We ran r²SCAN on tetragonal lanthanum oxyfluoride (at T = 300 K) and found that its phonon thermal conductivity (κ$_{ph}$) is 7.1 W m⁻¹ K⁻¹, its isotopically pure lattice thermal conductivity is 7.1 W m⁻¹ K⁻¹, its phonon thermal conductivity for a grain size of 100 nm is 5.2 W m⁻¹ K⁻¹, its phonon thermal diffusivity D$_{ph}$ is 3.2 mm²/s, its isochoric heat capacity per unit volume is 2.24 MJ/(m³ K) and its anharmonic linewidth/frequency (heat-capacity-weighted, %) is 2.4.